{"formula": "CaMgF4", "sg": "C2/c, #15", "case": "neutral calcium vacancy, 24-atom host supercell", "xc": "PBEsol", "calculated widest gap in the density of states around EF [eV]": 6.572, "calculated energy gap between occupied and unoccupied states [eV]": 0.028}
{"formula": "Na2CuAs", "sg": "Cmcm, #63", "case": "neutral copper vacancy, 32-atom host supercell", "xc": "DD-RSH-CAM", "calculated energy gap between occupied and unoccupied states [eV]": 0.000}
{"formula": "BaV2O6", "sg": "C2/m, #12", "case": "neutral vanadium vacancy, 27-atom host supercell", "xc": "DD-r2SCANH", "calculated energy gap between occupied and unoccupied states [eV]": 1.980, "net spin magnetic moment per cell [μ_B]": 1, "maximum atom-resolved spin moment [μ_B]": 0.686}
{"formula": "Ba2Ti2Fe2As4O", "sg": "Fmmm, #69", "case": "sulfur substituting for arsenic (next to 4 Ti), substituted fraction x = 1/12", "xc": "PBEsol", "N(E) within ~0.4 eV of EF [states/eV per atom]": 0.658}
{"formula": "Mg5MnPt6", "sg": "Immm, #71", "case": "(001) facet, film 6.2 angstroms in thickness", "xc": "PBEsol", "net spin moment [μ_B/atom]": 0.37}
{"formula": "In5GaP2As4", "sg": "P3m1", "xc": "LC-ωPBE", "calculated widest gap in the density of states around EF [eV]": 4.760, "calculated energy gap between occupied and unoccupied states [eV]": 4.760}
{"formula": "Y6Sb2AsTe3", "sg": "P-1, #2", "xc": "r2SCAN+SOC", "N(E) within ~0.4 eV of EF [states/eV per atom]": 0.355}
{"formula": "CuSn2GaO4", "sg": "C2/m, #12", "case": "(100) facet, film 5.6 angstroms in thickness", "xc": "HISS", "calculated E_gap [eV]": 3.46}
{"formula": "Fe5AgPt3Ni", "sg": "Pmm2", "xc": "PBEsol", "mean Ag–neighbor distance (12 nearest neighbors) [angstrom]": 2.710}
{"formula": "Ni2Ge3O8", "sg": "C2/m, #12", "case": "(100) facet, film 4.7 angstroms in thickness", "xc": "PBEsol+DMFT", "long-time d-shell moment in the paramagnet (maximum over sites) [μ_B]": 1.891, "largest instantaneous d-shell magnetic moment [μ_B]": 1.925}
{"formula": "PtSSe", "case": "tellurium substituting for selenium (site 2 of 3) in a sheet, substituted fraction x = 1/9", "xc": "HSE12s+SOC", "calculated widest gap in the density of states around EF [eV]": 1.787, "calculated energy gap between occupied and unoccupied states [eV]": 1.787}
{"formula": "SrAg4Ge2", "sg": "Cmmm", "case": "(100) surface, 11.0 Å film", "xc": "r2SCAN", "surface energy γ [J/m2]": 1.00}
{"formula": "Au4GeBi2", "sg": "P21/m, #11", "case": "neutral bismuth vacancy (next to 6 Au and 1 Ge), 28-atom host supercell", "xc": "r2SCAN", "N(E) within ~0.4 eV of EF [states/eV per atom]": 0.387}
{"formula": "Pb4TeSO10", "sg": "Cm, #8", "xc": "AM05", "remark": "doubtful: it includes the strain energy of another functional's geometry", "formation energy referenced to the C2/m phases of Pb2SO5 and Pb2TeO5 [meV atom⁻¹]": 13.72}
{"formula": "Ti2Sn3SSe9", "sg": "P1", "case": "P substituting for Se (site 6 of 9), 1 in 18", "xc": "PET-OMAD-S (machine-learned potential)", "remark": "doubtful: it includes the strain energy of another functional's geometry", "substitution energy E_sub [eV]": 1.52}
{"formula": "Th2N2S", "sg": "P-3m1, #164", "case": "(11-20) facet, film 4.0 angstroms in thickness", "xc": "r2SCAN", "surface energy γ [J/m2]": 1.22}
{"formula": "ordered Ba0.25Sr0.75O", "sg": "Cmmm, #65", "xc": "GW (G₀W₀@PBE)", "calculated widest gap in the density of states around EF [eV]": 4.063, "calculated energy gap between occupied and unoccupied states [eV]": 4.063}
{"formula": "Ir2ZnGa", "sg": "P4/mmm, #123", "case": "(110) facet, film 6.4 angstroms in thickness", "xc": "r2SCAN", "work function φ [eV]": 4.96}
{"formula": "Sr3AlGaAs4", "sg": "Cm, #8", "xc": "LDA", "calculated E_gap [eV]": 0.00}
{"formula": "BaMgSe2O8", "sg": "R-3, #148", "xc": "PBEsol", "bulk modulus K [GPa]": 50}
{"formula": "SrY2Sn9", "sg": "P4/mmm, #123", "case": "neutral tin vacancy (site 3 of 4), 24-atom cell, μi = μi(pure element)", "xc": "PET-OMat-S (machine-learned potential)", "defect formation energy [eV]": 0.51}
{"formula": "LaScHfPt2", "sg": "I-4m2, #119", "xc": "PBEsol", "N(E) within ~0.4 eV of EF [states/eV per atom]": 0.824, "Hill-averaged shear modulus GH [GPa]": 29.53, "Young's modulus E in the Hill approximation [GPa]": 81.75, "second-order elastic constant C11 [GPa]": 177.9, "second-order elastic constant C12 [GPa]": 77.37, "second-order elastic constant C13 [GPa]": 97.55}
{"formula": "Ni3Sn2", "sg": "R-3m", "case": "(10-11) surface, 13.2 Å film", "xc": "LDA", "remark": "doubtful: it includes the strain energy of another functional's geometry", "surface energy γ [J/m2]": 1.40}
{"formula": "CaV3O8", "sg": "C2/m", "case": "(110) surface, 9.3 Å film", "xc": "vdW-DF2", "CBM depth below vacuum [eV]": 5.16}